Calculated properties

Task: estimate the r2SCAN+rVV10 result for Al0.45B0.39Si0.16OxNy glass (N/(N+O) = 0.46) (remark: a learned potential made the glass).
Answer: density 2.692 g/cm³, Young's modulus 141 GPa, mean coordination of the cations 3.76, mean bond length 1.693 Å and formation energy -2.02 eV/atom

Q: What does r2SCAN+rVV10 give for Zr0.57Al0.43O1.785 glass (remark: a learned potential made the glass)?
A: The density is 4.590 g/cm³, the Young's modulus is 139 GPa, the mean coordination of the cations is 5.62, the mean bond length is 2.011 Å and the formation energy is -3.47 eV/atom.

Task: estimate the a learned potential result for As25Se24Te51 glass.
Answer: density 5.158 g/cm³, number density 30.23 atoms/nm³ and mean coordination 2.38

Q: What does r2SCAN+rVV10 give for Hf0.71Ti0.24Si0.05O2 glass (remark: a learned potential made the glass)?
A: The density is 7.775 g/cm³, the Young's modulus is 133 GPa, the mean coordination of the cations is 6.03, the mean bond length is 2.051 Å and the formation energy is -3.58 eV/atom.

Q: What does r2SCAN+rVV10 give for Ta0.51Si0.49O2.255 glass (remark: a learned potential made the glass)?
A: The density is 4.941 g/cm³, the Young's modulus is 72.5 GPa, the mean coordination of the cations is 4.66, the mean bond length is 1.801 Å and the formation energy is -2.98 eV/atom.

Q: What does r2SCAN+rVV10 give for Al0.76Si0.24O1.62 glass (remark: a learned potential made the glass)?
A: The density is 3.000 g/cm³, the Young's modulus is 141 GPa, the mean coordination of the cations is 4.53, the mean bond length is 1.780 Å and the formation energy is -3.14 eV/atom.

Task: estimate the r2SCAN result for non-crystalline B12Co71Nb17 (remark: a learned potential made the glass).
Answer: density 8.596 g/cm³, mean coordination 12.2, mean bond length 2.522 Å and formation energy 0.0207 eV/atom

Task: estimate the r2SCAN+rVV10 result for amorphous Al2O3/Nb2O5-doped HfO2 (9.1 mol% Al2O3 and 5.1 mol% Nb2O5) (remark: a learned potential made the glass).
Answer: density 8.131 g/cm³, Young's modulus 136 GPa, mean coordination of the cations 6.03, mean bond length 2.060 Å and formation energy -3.56 eV/atom

Task: estimate the r2SCAN+rVV10 result for amorphous Si74Na19Zr7 oxide (remark: a learned potential made the glass).
Answer: density 2.496 g/cm³, Young's modulus 64.4 GPa, mean coordination of the cations 4.28, mean bond length 1.838 Å and formation energy -2.94 eV/atom

Task: estimate the r2SCAN+rVV10 result for Te0.5Ga0.3Ge0.2 glass (remark: a learned potential made the glass).
Answer: density 5.402 g/cm³, Young's modulus 34.5 GPa, mean coordination 3.28, mean bond length 2.659 Å and formation energy -0.155 eV/atom

Task: estimate the r2SCAN result for amorphous Fe57B35Nb8 (remark: a learned potential made the glass).
Answer: density 7.187 g/cm³, mean coordination 11.7, mean bond length 2.423 Å and formation energy -0.0727 eV/atom

Q: What does r2SCAN+rVV10 give for amorphous Hf91La9 oxide (remark: a learned potential made the glass)?
A: The density is 9.169 g/cm³, the Young's modulus is 146 GPa, the mean coordination of the cations is 6.53, the mean bond length is 2.150 Å and the formation energy is -3.75 eV/atom.

Q: What does r2SCAN+rVV10 give for Ge0.7Zn0.3O1.7 glass (remark: a learned potential made the glass)?
A: The density is 4.448 g/cm³, the Young's modulus is 63.6 GPa, the mean coordination of the cations is 4.28, the mean bond length is 1.843 Å and the formation energy is -1.69 eV/atom.

Q: What does r2SCAN give for non-crystalline B18Co25Fe26Ni31 (remark: a learned potential made the glass)?
A: The density is 8.057 g/cm³, the mean coordination is 12.0, the mean bond length is 2.425 Å and the formation energy is -0.00180 eV/atom.

Task: estimate the r2SCAN+rVV10 result for amorphous Nb56Ta29La15 oxide (remark: a learned potential made the glass).
Answer: density 5.558 g/cm³, Young's modulus 71.7 GPa, mean coordination of the cations 5.88, mean bond length 2.070 Å and formation energy -3.04 eV/atom

Task: estimate the r2SCAN+rVV10 result for Hf0.58Y0.28Zr0.14O1.86 glass (remark: a learned potential made the glass).
Answer: density 7.747 g/cm³, Young's modulus 136 GPa, mean coordination of the cations 6.48, mean bond length 2.172 Å and formation energy -3.77 eV/atom

Task: estimate the r2SCAN+rVV10 result for La0.7Hf0.3OxNy glass (N/(N+O) = 0.1) (remark: a learned potential made the glass).
Answer: density 7.112 g/cm³, Young's modulus 85.3 GPa, mean coordination of the cations 6.28, mean bond length 2.369 Å and formation energy -3.49 eV/atom

Task: estimate the r2SCAN+rVV10 result for amorphous Hf72Zr17Ba11 oxide (remark: a learned potential made the glass).
Answer: density 8.174 g/cm³, Young's modulus 134 GPa, mean coordination of the cations 6.58, mean bond length 2.209 Å and formation energy -3.69 eV/atom

Q: What does r2SCAN give for non-crystalline B22Fe69Zr9 (remark: a learned potential made the glass)?
A: The density is 7.180 g/cm³, the mean coordination is 11.9, the mean bond length is 2.517 Å and the formation energy is -0.0247 eV/atom.

Q: What does r2SCAN+rVV10 give for amorphous Ge36P7Se51S6 (remark: a learned potential made the glass)?
A: The density is 4.200 g/cm³, the Young's modulus is 22.4 GPa, the mean coordination is 2.76, the mean bond length is 2.378 Å and the formation energy is -0.153 eV/atom.

Task: estimate the r2SCAN+rVV10 result for amorphous Sb25Ag21Se54 (remark: a learned potential made the glass).
Answer: density 6.012 g/cm³, Young's modulus 27.7 GPa, mean bond length 2.704 Å and formation energy -0.140 eV/atom

Q: What does r2SCAN+rVV10 give for amorphous Al2O3/B2O3-doped SiO2 (14.1 mol% Al2O3 and 8.6 mol% B2O3) (remark: a learned potential made the glass)?
A: The density is 2.326 g/cm³, the Young's modulus is 71.9 GPa, the mean coordination of the cations is 3.91, the mean bond length is 1.627 Å and the formation energy is -2.93 eV/atom.

Q: What does r2SCAN+rVV10 give for Se0.8Ag0.2 glass (remark: a learned potential made the glass)?
A: The density is 5.375 g/cm³, the Young's modulus is 22.4 GPa, the mean coordination is 3.15, the mean bond length is 2.569 Å and the formation energy is 0.0619 eV/atom.

Q: What does r2SCAN+rVV10 give for Si0.64Mg0.29Al0.07O1.675 glass (remark: a learned potential made the glass)?
A: The density is 2.582 g/cm³, the Young's modulus is 87.7 GPa, the mean coordination of the cations is 4.22, the mean bond length is 1.768 Å and the formation energy is -2.97 eV/atom.